{"compound": "TiN", "space_group": "Fm-3m", "system": "step kink (step edge ∥ [010]) on the (100) surface, unreconstructed, from the vicinal (21 -1 5) surface with kinks 10.5 Å apart and terraces 8.8 Å wide, the sort of kink that has 0.5 fewer N atoms than the crystal and its terraces would have, mean over the N atoms with 5 neighbours within 2.53 Å", "method": "PBEsol", "outward displacement from the bulk site (normal to the vicinal surface) [Å]": 0.04, "mean change in its bond lengths from the bulk [%]": -0.5}
{"compound": "In", "space_group": "I4/mmm", "system": "(100) surface, body-centred tetragonal structure, 16.1 Å slab, relaxed in the 1×1 cell, cut between atomic planes 1.61 Å apart, for the outermost In atom", "method": "r²SCAN", "remark": "in r2SCAN the structure is unstable, or nearly so, even before it's strained", "outward displacement from the bulk site [Å]": -0.17, "lateral displacement from the bulk site [Å]": 0.00, "Bader charge [e]": 0.06, "shortest In-In distance [Å]": 3.134}
{"compound": "Ir", "space_group": "Fm-3m", "system": "A step (close-packed, with a square microfacet) on the (111) surface, unreconstructed, one layer high, from the vicinal (335) surface with terraces 8.6 Å wide, for the Ir atom with 10 neighbours within 3.25 Å", "method": "PBEsol", "outward displacement from the bulk site (normal to the vicinal surface) [Å]": 0.06, "mean change in its bond lengths from the bulk [%]": 0.0, "centre of its occupied d states (relative to the Fermi level) [eV]": -3.28}
{"compound": "RuAl", "space_group": "Pm-3m", "system": "step along [011] on the Al-ended (100) surface, unreconstructed, one layer high, from the vicinal (5 -1 1) surface with terraces 10.5 Å wide, lowest-energy edge termination in PBEsol at midway chemical potentials, whose least coordinated atom is Al with 6 neighbours, stoichiometric, mean over the Ru atoms with 13 neighbours within 3.09 Å", "method": "PBEsol", "outward displacement from the bulk site (normal to the vicinal surface) [Å]": 0.05, "mean change in its bond lengths from the bulk [%]": -0.5, "centre of its occupied d states (relative to the Fermi level) [eV]": -2.30}
{"compound": "Zn", "space_group": "P63/mmc", "system": "(10-10)-oriented surface, 15.8 Å slab, relaxed in the 1×1 cell, cut between atomic planes 1.51 Å apart, for the outermost Zn atom", "method": "r²SCAN", "remark": "may depend on the slab's thickness", "outward displacement from the bulk site [Å]": -0.23, "lateral displacement from the bulk site [Å]": 0.41, "Bader charge [e]": 0.02, "shortest Zn-Zn distance [Å]": 2.608}
{"compound": "Al", "space_group": "Fm-3m", "system": "step edge parallel to [010] between (100) terraces, unreconstructed, one layer high, from the vicinal (701) surface with terraces 14.1 Å wide, for the Al atom with 6 neighbours within 3.41 Å", "method": "PBEsol", "outward displacement from the bulk site (normal to the vicinal surface) [Å]": -0.15, "mean change in its bond lengths from the bulk [%]": -2.5}
{"compound": "CoSi2", "system": "densely packed step exposing a triangular microfacet (step B) on the (111) facet, fluorite structure, unreconstructed, terrace ending in a whole Si-Co-Si layer, one layer high, from the vicinal (221) surface with terraces 10.8 Å wide, second lowest-energy edge termination in PBEsol at midway chemical potentials, whose least coordinated atom is Si with 4 neighbours, with 1 more Si atom per period than the crystal and its terraces would have, for the Si atom with 4 neighbours within 2.76 Å", "method": "PBEsol", "outward displacement from the bulk site (normal to the vicinal surface) [Å]": 0.03, "mean change in its bond lengths from the bulk [%]": -1.5}
{"compound": "ScAl3", "system": "densely packed step exposing a triangular microfacet (step B) on the (111) facet, L12 structure, unreconstructed, one layer high, from the vicinal (332) surface with terraces 13.3 Å wide, second lowest-energy edge termination in PBEsol at midway chemical potentials, whose least coordinated atom is Sc with 7 neighbours, with 0.33 more Sc atoms per period than the crystal and its terraces would have, mean over the Al atoms with 11 neighbours within 3.46 Å", "method": "PBEsol", "outward displacement from the bulk site (normal to the vicinal surface) [Å]": 0.11, "mean change in its bond lengths from the bulk [%]": 0.8}
{"compound": "MoSi2", "system": "step along [1-10] on the (110) surface, C11b structure, unreconstructed, one layer high, from the vicinal (2 2 -1) surface with terraces 15.6 Å wide, lowest-energy edge termination in PBEsol at midway chemical potentials, whose least coordinated atom is Si with 5 neighbours, with 1 more Si atom per period than the crystal and its terraces would have, for the Si atom with 5 neighbours within 3.13 Å", "method": "PBEsol", "outward displacement from the bulk site (normal to the vicinal surface) [Å]": -0.20, "mean change in its bond lengths from the bulk [%]": -2.0}
{"compound": "NiAl", "space_group": "Pm-3m", "system": "step along [010] on the Al-ended (100) surface, unreconstructed, one layer high, from the vicinal (201) surface with terraces 5.7 Å wide, second lowest-energy edge termination in PBEsol at midway chemical potentials, whose least coordinated atom is Al with 6 neighbours, with 0.5 more Al atoms per period than the crystal and its terraces would have, for the Ni atom with 12 neighbours within 2.98 Å", "method": "PBEsol", "outward displacement from the bulk site (normal to the vicinal surface) [Å]": 0.09, "mean change in its bond lengths from the bulk [%]": 1.0, "centre of its occupied d states (relative to the Fermi level) [eV]": -2.31}
{"compound": "Cu", "space_group": "Fm-3m", "system": "step edge parallel to [1-10] between (110) terraces, unreconstructed, one layer high, from the vicinal (7 7 -1) surface with terraces 12.5 Å wide, mean over the Cu atoms with 11 neighbours within 3.03 Å", "method": "PBEsol", "outward displacement from the bulk site (normal to the vicinal surface) [Å]": 0.03, "mean change in its bond lengths from the bulk [%]": -0.4, "centre of its occupied d states (relative to the Fermi level) [eV]": -2.82}
{"compound": "Ru", "space_group": "P63/mmc", "system": "step edge parallel to [0001] between (10-10) terraces, unreconstructed, terrace ending in a close pair of planes, one layer high, from the vicinal (6-1-50) surface with terraces 14.8 Å wide, second lowest-energy edge termination in PBEsol, whose least coordinated atom is Ru with 5 neighbours, mean over the Ru atoms with 9 neighbours within 3.15 Å", "method": "PBEsol", "outward displacement from the bulk site (normal to the vicinal surface) [Å]": -0.01, "mean change in its bond lengths from the bulk [%]": -0.8, "centre of its occupied d states (relative to the Fermi level) [eV]": -2.95}
{"compound": "NiSi2", "system": "densely packed, square-faceted A step on the (111) facet, fluorite structure, unreconstructed, terrace ending in a whole Si-Ni-Si layer, one layer high, from the vicinal (223) surface with terraces 15.4 Å wide, lowest-energy edge termination in PBEsol at midway chemical potentials, whose least coordinated atom is Si with 5 neighbours, stoichiometric, for the Si atom with 9 neighbours within 2.80 Å", "method": "PBEsol", "outward displacement from the bulk site (normal to the vicinal surface) [Å]": 0.04, "mean change in its bond lengths from the bulk [%]": -0.6}
{"compound": "MoP", "space_group": "P-6m2", "system": "(0001)-oriented surface, WC-type structure, 15.9 Å slab, relaxed in the 1×1 cell, cut between atomic planes 1.59 Å apart, with P outermost on one side and Mo on the other, on the side cut with Mo outermost, for the outermost Mo atom", "method": "r²SCAN", "outward displacement from the bulk site [Å]": -0.11, "lateral displacement from the bulk site [Å]": 0.00, "Bader charge [e]": 0.42, "shortest Mo-P distance [Å]": 2.33}
{"compound": "AlAs", "space_group": "F-43m", "system": "(110) surface, 18.1 Å slab, relaxed in the 1×1 cell, cut between atomic planes 2.01 Å apart, with Al and As outermost on both sides, for the As atom 2.23 Å below the outermost atom", "method": "r²SCAN", "outward displacement from the bulk site [Å]": -0.01, "lateral displacement from the bulk site [Å]": 0.01, "Bader charge [e]": -2.02, "shortest As-Al distance [Å]": 2.417}
{"compound": "WSi2", "system": "step edge parallel to [1-10] between (110) terraces, C11b structure, unreconstructed, one layer high, from the vicinal (2 2 -1) surface with terraces 15.6 Å wide, lowest-energy edge termination in PBEsol at midway chemical potentials, whose least coordinated atom is Si with 5 neighbours, with 1 more Si atom per period than the crystal and its terraces would have, mean over the W atoms with 8 neighbours within 3.13 Å", "method": "PBEsol", "outward displacement from the bulk site (normal to the vicinal surface) [Å]": -0.13, "mean change in its bond lengths from the bulk [%]": -1.3, "centre of its occupied d states (relative to the Fermi level) [eV]": -2.38}
{"compound": "NiSi", "space_group": "Pnma", "system": "(101)-oriented surface, MnP-type structure, axes b < a < c, 18.8 Å slab, relaxed in the 1×1 cell, cut between atomic planes 0.71 Å apart, with Si outermost on both sides, for the outermost Si atom", "method": "r²SCAN", "outward displacement from the bulk site [Å]": -0.24, "lateral displacement from the bulk site [Å]": 1.78, "Bader charge [e]": 0.31, "shortest Si-Ni distance [Å]": 2.259}
{"compound": "TaN", "space_group": "P-6m2", "system": "(11-22) surface, WC-type structure, 15.4 Å slab, relaxed in the 1×1 cell, cut between atomic planes 1.03 Å apart, with Ta and N outermost on both sides, for the outermost N atom", "method": "r²SCAN", "outward displacement from the bulk site [Å]": -0.03, "lateral displacement from the bulk site [Å]": 0.23, "Bader charge [e]": -1.59, "shortest N-Ta distance [Å]": 1.974}
{"compound": "W", "space_group": "Im-3m", "system": "step along [1-11] on the (110) surface, unreconstructed, one layer high, from the vicinal (5 4 -1) surface with terraces 11.6 Å wide, mean over the W atoms with 10 neighbours within 3.28 Å", "method": "PBEsol", "outward displacement from the bulk site (normal to the vicinal surface) [Å]": -0.07, "mean change in its bond lengths from the bulk [%]": -1.2, "centre of its occupied d states (relative to the Fermi level) [eV]": -2.43}
{"compound": "Ga2O3", "space_group": "C2/m", "system": "(001) surface, β-gallia-type structure, axes b < c < a, β = 104°, 17.0 Å slab, relaxed in the 1×1 cell, cut between atomic planes 0.71 Å apart, with O outermost on both sides, for the O atom 1.93 Å below the outermost atom", "method": "r²SCAN", "remark": "may depend on the slab's thickness", "outward displacement from the bulk site [Å]": -0.19, "lateral displacement from the bulk site [Å]": 0.13, "Bader charge [e]": -1.31, "shortest O-Ga distance [Å]": 1.816}
{"compound": "Mo", "space_group": "Im-3m", "system": "step running along [0-11] that results from misorientation towards (100) on the (211) surface, unreconstructed, one layer high, from the vicinal (411) surface with terraces 4.5 Å wide, for the Mo atom with 7 neighbours within 3.25 Å", "method": "PBEsol", "outward displacement from the bulk site (normal to the vicinal surface) [Å]": -0.20, "mean change in its bond lengths from the bulk [%]": -3.3, "centre of its occupied d states (relative to the Fermi level) [eV]": -2.07}
{"compound": "Ag", "space_group": "Fm-3m", "system": "densely packed step exposing a triangular microfacet (step B) on the (111) facet, unreconstructed, one layer high, from the vicinal (775) surface with terraces 15.7 Å wide, for the Ag atom with 11 neighbours within 3.44 Å", "method": "PBEsol", "outward displacement from the bulk site (normal to the vicinal surface) [Å]": 0.05, "mean change in its bond lengths from the bulk [%]": 0.1, "centre of its occupied d states (relative to the Fermi level) [eV]": -4.30}
{"compound": "Al2Pt", "space_group": "Fm-3m", "system": "(110)-oriented surface, fluorite-type structure, 16.7 Å slab, relaxed in the 1×1 cell, cut between atomic planes 2.09 Å apart, with Pt and Al outermost on both sides, for the Pt atom 1.97 Å below the outermost atom", "method": "r²SCAN", "outward displacement from the bulk site [Å]": 0.05, "lateral displacement from the bulk site [Å]": 0.00, "Bader charge [e]": -3.92, "shortest Pt-Al distance [Å]": 2.5}
{"compound": "GaN", "space_group": "P63mc", "system": "(10-10)-oriented surface, wurtzite structure, 19.3 Å slab, relaxed in the 1×1 cell, cut between atomic planes 1.84 Å apart, with Ga and N outermost on both sides, for the outermost N atom", "method": "r²SCAN", "outward displacement from the bulk site [Å]": -0.03, "lateral displacement from the bulk site [Å]": 0.01, "Bader charge [e]": -1.55, "shortest N-Ga distance [Å]": 1.812}